Compound  Space group  System  Functional  Remark  Result
HgZnSe2  I-42d, tetragonal  fluorine dopant on a selenium site  r2SCAN+rVV10 with HSE06 band edges  further charges may be stable  transition level above valence band (+1/-1) 0.91 eV; transition level below conduction band (+1/-1) 0.09 eV
beta-Tl2TeO3  -  chromium dopant on a tellurium site  DFT-HSE06  -  transition level above valence band (+2/+1) 0.95 eV; transition level below conduction band (+2/+1) 2.14 eV; transition level above valence band (-1/-2) 2.25 eV; transition level below conduction band (-1/-2) 0.85 eV
Cd3BeTe4  I-42m  Ni on Cd's site, site 2a at 0 0 0  r2SCAN+rVV10 with HSE06 band edges  -  transition level above valence band (0/-1) 1.17 eV; transition level below conduction band (0/-1) 0.90 eV
baddeleyite (ZrO2)  -  phosphorus dopant on a zirconium site  DD-RSH-CAM  -  transition level above valence band (+1/-1) 4.01 eV; transition level below conduction band (+1/-1) 2.27 eV
ScWN3  R3c, rhombohedral  niobium dopant on a tungsten site  r2SCAN with HSE06 band edges  -  transition level above valence band (+3/-1) 0.95 eV; transition level below conduction band (+3/-1) 1.49 eV
CdZn3Se4  P-4m2, tetragonal  selenium on the zinc site, Wyck. 1d, x/a = 0, y/b = 0, z/c = 0.5  r2SCAN+rVV10 with HSE06 band edges  -  transition level above valence band (+2/+1) 0.16 eV; transition level below conduction band (+2/+1) 1.95 eV; transition level above valence band (+1/0) 0.63 eV; transition level below conduction band (+1/0) 1.48 eV; transition level above valence band (0/-1) 1.69 eV; transition level below conduction band (0/-1) 0.42 eV
Zn2TeSe  I-42d, tetragonal  native selenium interstitial  r2SCAN+rVV10 with HSE06 band edges  further charges may be stable  transition level above valence band (+2/0) 0.17 eV; transition level below conduction band (+2/0) 2.11 eV
beta-Si3N4  -  silicon on the nitrogen site complexed with a titanium dopant on a silicon site  DFT-HSE06  some electrons of Si_N–Ti_Si(-3) may be the host's own; some electrons of Si_N–Ti_Si(-4) may be the host's own; Si_N–Ti_Si(-4) may not be converged  transition level above valence band (-3/-4) 5.54 eV; transition level below conduction band (-3/-4) 0.24 eV
Bi2O2(TeO3)  Aem2, orthorhombic  hydrogen at an interstitial site  r2SCAN+rVV10 with HSE06 band edges  -  transition level above valence band (+1/-1) 2.90 eV; transition level below conduction band (+1/-1) 0.24 eV
Sr2Ta2O7  Cmcm  O vacancy, site 8f at 0 0.21 0.01  DFT-HSE06  further charges may be stable; The perfect crystal gains by a distortion that a defect or a carrier set off in another calculation, so it is probably unstable at 0 K, and these numbers are for the undistorted form  transition level above valence band (+2/+1) 4.08 eV; transition level below conduction band (+2/+1) 0.35 eV
CaAl2Si2-type BaCd2As2  -  oxygen dopant on an arsenic site  r2SCAN+rVV10 with HSE06 band edges  further charges may be stable  transition level above valence band (+1/-1) 0.53 eV; transition level below conduction band (+1/-1) 0.45 eV
CaZn2As2  P-3m1, trigonal  zinc on the arsenic site  DFT-HSE06  -  transition level above valence band (+1/0) 0.42 eV; transition level below conduction band (+1/0) 0.86 eV; transition level above valence band (0/-1) 0.64 eV; transition level below conduction band (0/-1) 0.64 eV; transition level above valence band (-1/-2) 1.03 eV; transition level below conduction band (-1/-2) 0.26 eV
BaSn2O3  C2/c, monoclinic  hydrogen at an interstitial site  DD-RSH-CAM  -  transition level above valence band (+1/-1) 1.70 eV; transition level below conduction band (+1/-1) 0.41 eV
Mg2AsN3  Cmc21  As on N's site, site 8b at 0.15 0.19 0.41  DD-RSH-CAM  further charges may be stable  transition level above valence band (0/-2) 4.49 eV; transition level below conduction band (0/-2) 0.46 eV
LaBiO4  C2/c, monoclinic  oxygen monovacancy, 8f site, fractional coordinates 0.16, 0.29, 0.66  DD-RSH-CAM  further charges may be stable  transition level above valence band (+2/+1) 2.00 eV; transition level below conduction band (+2/+1) 1.44 eV; transition level above valence band (+1/0) 2.13 eV; transition level below conduction band (+1/0) 1.31 eV
rutile GeO2  -  hydrogen at an interstitial site complexed with hydrogen at an interstitial site  DFT-HSE06  at or just beyond a band edge in HSE06  transition level above valence band (+2/0) 4.03 eV; transition level below conduction band (+2/0) -0.29 eV
LaSbO4  P21/c, monoclinic  native oxygen interstitial  r2SCAN with HSE06 band edges  -  transition level above valence band (+2/+1) 0.73 eV; transition level below conduction band (+2/+1) 4.23 eV; transition level above valence band (+1/0) 1.19 eV; transition level below conduction band (+1/0) 3.77 eV; transition level above valence band (0/-2) 2.78 eV; transition level below conduction band (0/-2) 2.18 eV
monoclinic HfO2  P21/c  Mg on Hf's site next to N on O's site  PBE0  the host may rearrange around Mg_Hf–N_O(+5); Mg_Hf–N_O(+5) may not be converged; Mg_Hf–N_O(+3) has rearranged away from the named sites  transition level above valence band (+5/+3) 0.64 eV
BaSi(PO4)2  C2/m, monoclinic  native oxygen interstitial  DD-RSH-CAM  -  transition level above valence band (+1/0) 3.03 eV; transition level below conduction band (+1/0) 6.87 eV; transition level above valence band (0/-2) 5.13 eV; transition level below conduction band (0/-2) 4.77 eV
orthorhombic perovskite BaTiO3  -  terbium dopant on a barium site  r2SCAN with HSE06 band edges  By its imaginary polar vibration the perfect crystal would distort at 0 K, and these numbers are for the undistorted form; 4f levels left out  transition level above valence band (+1/0) 3.74 eV; transition level below conduction band (+1/0) 0.00 eV
Zn2SnSiAs4  I-4  Ni on Sn's site  DFT-HSE06  -  transition level above valence band (-1/-2) 0.73 eV; transition level below conduction band (-1/-2) 0.64 eV
KZn2(BO3)Cl2  R32, rhombohedral  chlorine on the oxygen site  r2SCAN with HSE06 band edges  -  transition level above valence band (+1/-1) 3.81 eV; transition level below conduction band (+1/-1) 1.77 eV
MgCd3S4  P-43m, cubic  native sulfur interstitial  DFT-HSE06  -  transition level above valence band (+2/+1) 0.54 eV; transition level below conduction band (+2/+1) 2.15 eV; transition level above valence band (+1/0) 0.61 eV; transition level below conduction band (+1/0) 2.08 eV
La4N2Se3  C2/c, monoclinic  arsenic dopant on a selenium site, 8f site, fractional coordinates 0.12, 0.13, 0.54  r2SCAN+rVV10 with HSE06 band edges  -  transition level above valence band (+1/0) 0.64 eV; transition level below conduction band (+1/0) 1.74 eV; transition level above valence band (0/-1) 0.96 eV; transition level below conduction band (0/-1) 1.42 eV
Cd2ZnO3  Imm2, orthorhombic  lithium dopant on a cadmium site  r2SCAN with HSE06 band edges  further charges may be stable  transition level above valence band (0/-1) 0.20 eV; transition level below conduction band (0/-1) 1.06 eV
2H-MoS2  -  nitrogen dopant on a sulfur site complexed with a molybdenum monovacancy  DFT-r2SCAN  N_S–v_Mo(-1) can rearrange into a lower defect; N_S–v_Mo can rearrange into a lower defect  transition level above valence band (0/-1) -0.02 eV
Ba3Sc4O9  R-3m, rhombohedral  barium on the scandium site, crystallographic site 6c, frac. coords. [0, 0, 0.16]  DD-RSH-CAM  further charges may be stable  transition level above valence band (0/-1) 1.98 eV; transition level below conduction band (0/-1) 4.12 eV
YP5  P21/m, monoclinic  selenium dopant on a phosphorus site, Wyck. 4f, x/a = 0.29, y/b = 0.53, z/c = 0.4  DFT-HSE06  further charges may be stable  transition level above valence band (+1/0) 0.67 eV; transition level below conduction band (+1/0) 0.04 eV
leiteite ZnAs2O4  -  lithium dopant on a zinc site  r2SCAN+rVV10 with HSE06 band edges  further charges may be stable  transition level above valence band (0/-1) 1.20 eV; transition level below conduction band (0/-1) 3.64 eV
MgMoTeO6  P21212, orthorhombic  hydrogen at an interstitial site  r2SCAN+rVV10 with HSE06 band edges  -  transition level above valence band (+1/0) 2.78 eV; transition level below conduction band (+1/0) 1.41 eV
Na3Ag3W2O6F6  R-3  S on F's site  DFT-HSE06  further charges may be stable  transition level above valence band (0/-1) 1.45 eV; transition level below conduction band (0/-1) 2.57 eV
HfS3  Cmcm, orthorhombic  sulfur monovacancy, 8g site at (0.2, 0.91, 0.25)  r2SCAN+rVV10 with HSE06 band edges  -  transition level above valence band (0/-2) 1.61 eV; transition level below conduction band (0/-2) 0.18 eV